formula  symmetry  method  calculated energy gap [eV]  observed
Zr3N4  R-3m  r²SCAN  1.38  Zr3N4 (phase not stated): band gap = 2.2 eV (approximate value)
Cs2BaSn2Se4  C2/m  HSE  1.21  -